When orthorhombic Ag$_{6}$Zn$_{5}$Al (Cmmm) is calculated with DFT (r2SCAN), the elastic stiffness constant C$_{11}$ is 176 GPa, the elastic stiffness constant C$_{12}$ is 47.0 GPa, the elastic stiffness constant C$_{13}$ is 106 GPa, the elastic stiffness constant C$_{22}$ is 176 GPa, the elastic stiffness constant C$_{23}$ is 106 GPa and the elastic stiffness constant C$_{33}$ is 112 GPa.

When La3O3S (R-3) is calculated with DFT (r2SCAN), the elastic stiffness constant C$_{15}$ is 1.8 GPa.